When an In atom (bonded to 5 O at 2.05 to 2.26 Å) in low-density non-crystalline InGaZnO4 (mass density 4.75 g/cm³) (no defects, quench #1) is calculated with LAK on r²SCAN geometries (remark: such values missed their lab check, which had only other elements; a learned potential made the glass), the quadrupole coupling C_Q of ¹¹⁵In is 381 MHz.